Simulation summary

compound, symmetry, case, functional, remark, vacuum work function [eV]
tetragonal intermetallic TiTa₈, No. 139, "(100) surface, 4.9 Å thick", r2SCAN+SOC, -, 3.72
tetragonal DyMn₂Ge₂ (dysprosium manganese germanide), No. 139, "(100) surface, 7.8 Å thick", PBEsol+SOC, -, 4.06
hexagonal CoNi₂InSb (cobalt nickel indium antimonide), No. 187, "(11-20) surface, 6.2 Å thick", r2SCAN+rVV10, -, 4.57
NiSn, P63/mmc, "(11-20) surface, 13.7 Å film", r2SCAN+rVV10, -, 4.64
YAu2, I4/mmm, "(001) surface, 17.9 Å film", r²SCAN, -, 4.64
MgScPt, Pnma, "(001) surface, 4.1 Å film", r²SCAN, -, 2.88
silver nickel oxide (AgNiO₂), -, "(100) slab, ≈10-Å-thick layer, indices in the ordered crystal's lattice basis", LDA, -, 5.72
intermetallic RuIr₂Co₂, -, "(0001) slab, thickness ≈ 10 Å, indices referred to the ordered cell, Rh substituted for the outermost Ir", BEEF-vdW, -, 5.31
orthorhombic intermetallic LuNiAl₂, No. 63, "(110) surface, 11.1 Å thick", v2-sregTM, -, 4.59
Ir4Al, -, "(100) film, about 9 Å thick ({310} on the underlying cubic axes), with Pt for the outermost Ir", LDA, -, 5.34
tetragonal intermetallic NbRu₂RhAl₂, No. 99, "(110) surface, 4.3 Å thick", PBEsol, -, 4.67
BaRu2As2, -, "(101) film, about 8 Å thick (on the ordered crystal's own axes), with Bi for the outermost As", r²SCAN, -, 4.18
trigonal dititanium carbide (Ti₂C), No. 164, "(11-20) surface, 9.1 Å thick", r2SCAN+rVV10, -, 3.36
cubic intermetallic YAuAgAl, No. 216, "(110) surface, 4.8 Å thick", TASK, -, 2.88
intermetallic Mg₂Zr₂Zn, -, "(001) slab, thickness ≈ 10 Å, indices referred to the ordered cell, Cd substituted for the outermost Mg", r²SCAN, -, 3.54
W2ReS3Se3, Cm, "sheet, 1 layer", MS-B86bl, doubtful, 3.45
tetragonal CaY₂O₂ (calcium yttrium oxide), No. 139, "(101) surface, 11.3 Å thick", HSE06, -, 2.48
orthorhombic intermetallic LaNi₂Zn₅, No. 71, "(010) surface, 3.6 Å thick", HSE06, -, 3.49
ScHfAg, Pnma, "(001) surface, 12.0 Å film", rMS-RPBEl, -, 3.60
orthorhombic intermetallic MnNi₅, No. 65, "(010) surface, 5.2 Å thick", HSEsol, doubtful, 4.28
Pd3Ag2Sn, Cmmm, "(010) surface, 12.3 Å film", MGGAC, -, 4.39
tetragonal intermetallic ScV₄Ru₅, No. 123, "(110) surface, 4.2 Å thick", r²SCAN, -, 4.41
BaSrPt2Ga2, P-3m1, "(11-20) surface, 6.5 Å film", PBEsol, -, 3.10
monoclinic Ni₃Si₄ (nickel silicide), No. 12, "(010) surface, 5.4 Å thick", HSE06, -, 4.92
trigonal intermetallic Sr₂PtSn₆, No. 164, "(0001) surface, 6.0 Å thick", HSE06, -, 3.48
rhombohedral intermetallic Mg₂YPd₄Al, No. 166, "(11-20) surface, 6.8 Å thick", PBEsol, -, 3.94
intermetallic Y₂Au₂Pb, -, "(100) slab, roughly 8 angstroms thick", HSE06, doubtful: this k-mesh is coarse for a metal, 3.45
orthorhombic intermetallic Au₂Ag, No. 62, "(100) surface, 8.7 Å thick", r²SCAN, "doubtful: the k-mesh, or the interpolation on it, may be too coarse", 4.59
tetragonal CaNi₄Ge₆ (calcium nickel germanide), No. 121, "(001) surface, 8.7 Å thick", r²SCAN, -, 4.52
tetragonal intermetallic Nb₂Ru₃In, No. 123, "(110) surface, 9.0 Å thick", BEEF-vdW, -, 4.63
rhombohedral intermetallic SrAu₃, No. 166, "(11-20) surface, 11.7 Å thick", PBEsol, -, 4.14
trigonal PdAuSb₂ (palladium gold antimonide), No. 164, "(10-10) surface, 3.7 Å thick", MS-B86bl, -, 4.81